First-principles data

r2SCAN+rVV10 gives a surface Si atom (bonded to 4 Ni and Si, and to F of the adsorbate; level with the adsorbate-free surface's top heavy atom) beside intact adsorbed WF6 on clean NiSi(010) (Pnma setting, b the shortest axis) (θ = 0.89 nm⁻²) (remark: the thin slab distorts; the surface is metastable, as it has a lower form; partly dissociated, with a bond stretched by over 18%; at best metastable, as a reacted form is lower) a shortest Si-Ni bond distance of 2.25 angstrom, a longest Si–Ni bond length of 2.40 angstrom, an internuclear distance of the silicon-silicon bond of 2.46 angstrom and a Si–F bond length to the adsorbate of 1.68 angstrom.